DFT results

HSE06 run on Si dangling bond (backed by three N) near the interface of SiO2 on Si3N4 (model 2), d_int = 2.3 Å (in a-Si3N4, from interface #1) (remark: one site in one model; this method missed its lab check; includes rebonding) finished: vertical level above valence band of amorphous Si3N4 (charge +1 to 0) = 3.54 eV, relaxation energy after the vertical transition (charge +1 to 0) = 2.15 eV, vertical level above valence band of amorphous Si3N4 (charge 0 to +1) = -0.23 eV, relaxation energy after the vertical transition (charge 0 to +1) = 1.62 eV, mass-weighted displacement ΔQ between the charge states (+1/0) = 3.9 amu^½ Å